Computed values

compound  symmetry  method  formation energy from the elements [eV atom⁻¹]
Ru₃Ni  P6̄m2  WC  0.07